First-principles data

We ran PBEsol with spin–orbit coupling on Zr<sub>2</sub>HfN<sub>3</sub> [P-3m1, trigonal] and found that its total e–ph coupling constant is 0.67, its relative contribution of the three lowest phonon branches to λ is 19 %, its superconducting critical temperature T<sub>c</sub> is 7.5 K, its superconducting critical temperature T<sub>c</sub> (anisotropic calculation) is 8.0 K, its McMillan T<sub>c</sub> is 8.5 K and its T<sub>c</sub>^AD is 8.8 K.
We ran r2SCAN on MnZnCu<sub>2</sub>S<sub>4</sub> [I-42m, tetragonal] and found that its 298 K rms displacement ⟨u_c²⟩^(1/2) of sulfur atoms is 0.106 Å and its u<sub>rms</sub>,⊥c(S, 298 K) is 0.107 Å.